crystal, system, functional, N(E) within ~0.4 eV of EF [states/eV per atom]
pyrite-type PdSe2, "As_Se defect, 1 in 16", DFT (PBE), 0.555